Calculated properties

formula  space group  case  functional  remark  substitution energy [eV]
NiCoSi₄  Pmmn  Al_Co, 1 in 4  DFT (PBEsol)  -  3.96
ω-WB₂  -  Se_B (site 3 of 3), 1 in 32  r2SCAN meta-GGA  -  4.86
TaLi₇O₆  R3  Mn_Li (site 1 of 3), 1 in 14  r2SCAN meta-GGA  -  3.39
CuAu₃La₂  Pmm2  Ni_Au (next to 3 Au), 1 in 12  WC  doubtful: it includes the strain energy of another functional's geometry  0.99
RuN2  Pnnm  Mo substituting for Ru, 1 in 8  DFT (PBEsol)  -  -0.65
Bi₂BaF₁₂  P1̄  Cl_F (site 4 of 6), 1 in 24  SCAN+rVV10  doubtful: it includes the strain energy of another functional's geometry  1.73
Ag₂GeS₃  Cmc2₁  Sn_Ge, 1 in 6  SG4  doubtful: it includes the strain energy of another functional's geometry  0.02
CaCs₂F₄  I4/mmm  Ba_Cs, 1 in 10  HSE06 hybrid DFT  doubtful: it includes the strain energy of another functional's geometry  0.94
beta-ZnP₂  -  Pb_Zn (site 1 of 2), 1 in 16  r²SCAN+rVV10  -  3.03
Fr2AgBiI6  Fm-3m  Ge substituting for Bi, 1 in 4  r²SCAN+SOC  doubtful: it includes the strain energy of another functional's geometry  0.91
BiIn₄Te₂  I4₁/amd  Cl_Te, 1 in 8  r2SCAN meta-GGA  -  -0.88
Ir₄BaSi₄  I4/m  Al_Si, 1 in 12  rSCAN  doubtful: it includes the strain energy of another functional's geometry  -0.01
Ti4VAl2C3  R-3m  B substituting for C (next to 3 Ti and 3 V), 1 in 12  DFT (PBEsol)  -  0.99
SnZnCu₂S₄  I4̄2m  Be_Zn, 1 in 4  MACE-MPA-0 (machine-learned potential)  -  -0.27
AlGa₂As₃  R3  Cd_Al (site 2 of 2), 1 in 4  HSE06 hybrid DFT  doubtful: it includes the strain energy of another functional's geometry  1.83
VCr3  P4/mmm  Mo substituting for V, 1 in 8  HSE06 hybrid DFT  -  0.51
Cu₃Au  I4/mmm  Cd_Cu (site 1 of 2), 1 in 24  HSE06 hybrid DFT  -  0.04
Pt₄HfS₂Se₈  -  Br_Se (site 6 of 8) in a sheet, 1 in 16  DFT (PBEsol)  doubtful: this method may have relaxed the cell to another structure than the given one  0.60
Fe5CoGe6  P2/m  Sn substituting for Ge (next to 2 Co and 4 Fe), 1 in 12  r2SCAN meta-GGA  doubtful: the cells may be in different spin or electronic states, so their differences needn't come from the stated change  0.12
ZnSrF₄  C2/c  Lu_Sr, 1 in 4  r2SCAN meta-GGA  -  1.06
ZnHg₂Te₃  P3m1  Li_Hg (site 1 of 2), 1 in 8  PET-OMat-S (machine-learned potential)  -  -1.08
PtHf₃S₈  C2/m  Bi_S (site 3 of 4), 1 in 24  PET-OMat-S (machine-learned potential)  doubtful: it includes the strain energy of another functional's geometry  2.14
Ga₇P₄As₃  Cm  Si_Ga (site 7 of 7), 1 in 14  DFT (PBEsol)  doubtful  1.24
FeCo3Al4  P4/mmm  Ir substituting for Co (site 2 of 2), 1 in 12  MACE-MPA-0 (machine-learned potential)  -  -0.62
RuYSi  P4/nmm  Pd_Ru, 1 in 8  DFT-LDA  doubtful: it includes the strain energy of another functional's geometry  -0.50
monoclinic HfO₂  P2₁/c  Rh_Hf, 1 in 8  DFT (PBEsol)  doubtful: two programs disagree under PBEsol  9.75
PdSc₃O  Cmcm  N_O, 1 in 6  r²SCAN+rVV10  -  2.30
RuZr₅Sb₃  P6₃/mcm  Si_Sb, 1 in 12  DFT (PBEsol)  -  -0.15
NpN  Fm-3m  Y substituting for Np, 1 in 16  r2SCAN meta-GGA  doubtful  -0.76
MgZr6N  P-1  Hf substituting for Zr (14-fold site), 1 in 18  HSE06 hybrid DFT  -  0.10
Co₂Mn  Fd3̄m  Cr_Mn, 1 in 8  DFT (PBEsol)  -  0.72
stannite-type CdCu₂GeTe₄  -  Si_Te, 1 in 16  MACE-MPA-0 (machine-learned potential)  -  1.51